Computed values

Formula & Case & Method & Remark & Average magnitude of the ⁶⁷Zn quadrupole coupling constant C_Q over all Zn atoms [MHz] & Mean absolute ⁶⁷Zn quadrupolar coupling constant C_Q over the 18 sites coordinated by 4 O atoms [MHz] & Mean absolute ⁶⁷Zn quadrupolar coupling constant C_Q over the 6 sites coordinated by 5 O atoms [MHz] \\
\hline
melt-quenched amorphous InGaZnO₄ (quench rate 3 K/ps) & 24 Zn atoms, defect-free, quenched sample 3 & HSE06 on r2SCAN geometries & such values missed their lab check; a learned potential made the glass & 24.7 & 25.6 & 21.9 \\